Calculations on rock-salt KI (at 8 GPa) with HSE06@PBE yield a theoretical E$_{gap}$ of 5.14 eV. In experiments on KI (rocksalt, Fm-3m) at ambient pressure, the band gap is 6.0 eV.